DFT results

aluminum nitride, native Al interstitial (Al_i), charge -1, C1 symmetry, atom: the defect's Al, with 2 N and 5 Al as neighbours by HSE06 at r2SCAN's lattice (remark: the structure may be metastable in r2SCAN; the structure changed as it relaxed) -> single-atom (Einstein) wavenumber (stiffest axis, with all other atoms held) 582 cm-1
indium phosphide, N–Mg defect pair (N_P–Mg_In), charge -1, C3v symmetry, atom: the defect's Mg, with 1 N and 3 P as neighbours by r²SCAN -> single-atom (Einstein) wavenumber (stiffest axis, with all other atoms held) 291 cm-1, single-atom (Einstein) wavenumber (middle axis, with all other atoms held) 246 cm-1, single-atom (Einstein) wavenumber (softest axis, with all other atoms held) 244 cm-1
h-BN (P63/mmc), O on N's site next to a vacancy of B, at the measured lattice, charge -1, C2v symmetry, atom: the defect's O, with 2 B as neighbours by HSE06 -> single-atom (Einstein) wavenumber (stiffest axis, with all other atoms held) 997 cm-1
4H-silicon carbide, Ti–Cl defect pair (Ti_Si–Cl_C), 4H polytype, charge -1, Cs symmetry, atom: the defect's Cl, with 3 Si and 1 Ti as neighbours by HSE06 at r2SCAN's lattice (remark: the ground state's spin is unsure) -> single-atom (Einstein) wavenumber (stiffest axis, with all other atoms held) 304 cm-1
cubic Sc2O3 (Ia-3), Al on Sc's site next to Zr on Sc's site, charge -1, C1 symmetry, atom: the defect's Al, with 6 O as neighbours by HSE06 at r2SCAN's lattice -> single-atom (Einstein) wavenumber (stiffest axis, with all other atoms held, 80-site cell, one k-point) 433 cm-1